We ran transition-state theory on rev-vdW-DF2//r2SCAN+rVV10 (no better than guessing on published processes) on the initial uptake of bis(ethylcyclopentadienyl)ruthenium after the inhibitor HCOOH (100 Pa; a layer with a one-molecule gap in each cell wherever it stays) on bare Cu(111) versus methylated amorphous SiO₂ (a model of SiOCH), with 2.8 Si-CH₃ and 1.4 OH per nm² (precursor supplied at 10 Pa) (remark: this method missed its lab check on sticking probabilities; first steps on ideal surfaces, not a film's selectivity; one patch of a glass that a learned potential made; the limits are for a further step that takes 1 s or no time; the slab may have a lower form; this approach missed its lab check on selectivity; uptake on SiOCH may be too low) and found that its lower limit of the common logarithm of the Cu(111)-to-SiOCH uptake-rate ratio at 350 °C is 13.8 and its orders of magnitude by which uptake on Cu(111) is faster than on SiOCH at 350 °C, upper limit is 15.3.